PET-OMAD-S (machine-learned potential) predicts that zinc-blende AlAs in F-43m has a bulk elastic modulus of 67 GPa. When it is measured, the bulk modulus is 77 GPa (zincblende).